- aqueous [CuBr(H2O)3] complex, tetrahedral, singlet: B3LYP-D4/C-PCM with 12 explicit outer waters average first-shell Cu–Br distance 2.402 Å, mean copper–oxygen distance for inner-sphere water ligands 2.223 Å, hydrogen-bond number N_HB (donor: solute, acceptor: outer waters) 6, n_HB accepted from outer-shell waters 6